Calculated properties

Within DFT (PBE), PtMn (P4/mmm) (at 10 GPa, started as P4/mmm) is found to have a density of states within about 0.2 eV of the Fermi level of 0.522 states/eV per atom, a spin polarisation near the Fermi level of -17.10 % and a largest spin moment on one atom of 3.731 μB. When PtMn (P4/mmm) at ambient pressure is measured, the ordered moment is 4.3 μB (for Mn, atomically ordered).